{"compound": "LaIrSbO₆", "space_group": "P312, no. 149", "system": "neutral interstitial O, 27-atom supercell, elemental reference states", "method": "PBEsol", "energy of formation [eV]": 0.96}
{"compound": "zirconium palladium antimonide ZrPdSb", "space_group": "Pnma, no. 62", "system": "neutral Pd vacancy defect, 24-atom supercell, elemental reference states", "method": "HSE06", "remark": "doubtful: it includes the strain energy of another functional's geometry", "energy of formation [eV]": 1.34}
{"compound": "LaNiO₆At", "space_group": "P312, no. 149", "system": "neutral interstitial La, 27-atom supercell, elemental reference states", "method": "PBEsol", "energy of formation [eV]": -3.56}
{"compound": "ordered Sr₀.₅Ca₀.₅IrSi", "space_group": "P4mm, no. 99", "system": "neutral Ir vacancy defect, 24-atom supercell, elemental reference states", "method": "r2SCAN", "energy of formation [eV]": 2.46}
{"compound": "hafnium zirconium niobium nitride HfZr₅NbN₇", "space_group": "R3m, no. 160", "system": "neutral N vacancy defect (site 3 of 7), 42-atom supercell, elemental reference states", "method": "r²SCAN+SOC", "remark": "doubtful: it includes the strain energy of another functional's geometry", "energy of formation [eV]": 2.34}
{"compound": "intermetallic Pd₆CuGa", "space_group": "P4/mmm, no. 123", "system": "neutral Pd vacancy defect (site 1 of 2), 32-atom supercell, elemental reference states", "method": "rev-vdW-DF2", "remark": "doubtful: it includes the strain energy of another functional's geometry", "energy of formation [eV]": 1.14}
{"compound": "intermetallic ScRuPtSn", "space_group": "I4̄m2, no. 119", "system": "neutral Pt-on-Sn antisite, 32-atom supercell, elemental reference states", "method": "rev-vdW-DF2", "remark": "doubtful: it includes the strain energy of another functional's geometry", "energy of formation [eV]": 0.69}
{"compound": "ordered Ge₀.₂₅Si₀.₇₅", "space_group": "P4̄m2, no. 115", "system": "neutral Si vacancy defect (site 5 of 5), 48-atom supercell, Si-rich conditions", "method": "HSE06", "remark": "doubtful: it includes the strain energy of another functional's geometry", "energy of formation [eV]": 3.09}
{"compound": "ordered PtS₀.₂₅Se₁.₂₅Te₀.₅", "space_group": "P1, no. 1", "system": "neutral Pt-on-Se antisite (site 3 of 5), 24-atom supercell, elemental reference states", "method": "PET-MAD-S 1.6 (machine-learned potential)", "remark": "doubtful: it includes the strain energy of another functional's geometry", "energy of formation [eV]": 1.61}
{"compound": "MgPd3O6", "space_group": "Cmmm", "system": "neutral O vacancy (3-fold site), 40-atom cell, from the pure elements", "method": "LDA", "remark": "doubtful: it includes the strain energy of another functional's geometry", "energy of formation [eV]": 2.82}
{"compound": "sodium ruthenium fluoride Na₂RuF₆", "space_group": "P3̄1m, no. 162", "system": "neutral Na vacancy defect, 27-atom supercell, elemental reference states", "method": "WC", "remark": "doubtful: it includes the strain energy of another functional's geometry", "energy of formation [eV]": 3.32}
{"compound": "intermetallic Ta₆NbMo", "space_group": "Cmmm, no. 65", "system": "neutral Nb-on-Mo antisite, 32-atom supercell, elemental reference states", "method": "HSE06", "remark": "doubtful: it includes the strain energy of another functional's geometry", "energy of formation [eV]": 0.26}
{"compound": "La₃GeN", "space_group": "C2/m, no. 12", "system": "neutral La vacancy defect (13-fold site), 30-atom supercell, elemental reference states", "method": "PET-MAD-S 1.6 (machine-learned potential)", "energy of formation [eV]": 1.17}
{"compound": "strontium titanium chromium oxide Sr₂TiCrO₆", "space_group": "Fm3̄m, no. 225", "system": "neutral Li at an interstitial site, 40-atom supercell, elemental reference states", "method": "r2SCAN", "remark": "doubtful: it includes the strain energy of another functional's geometry", "energy of formation [eV]": -0.40}
{"compound": "ordered Hf₀.₆Zr₀.₄SSe", "space_group": "P3m1, no. 156", "system": "neutral S-on-Se antisite (site 1 of 5), 45-atom supercell, elemental reference states", "method": "HSE06+D3(BJ)", "remark": "doubtful: it includes the strain energy of another functional's geometry", "energy of formation [eV]": -0.42}
{"compound": "cadmium mercury zinc telluride Cd₄HgZnTe₆", "space_group": "R3, no. 146", "system": "neutral Te-on-Cd antisite (site 1 of 2), 24-atom supercell, elemental reference states", "method": "HSE06", "energy of formation [eV]": 2.54}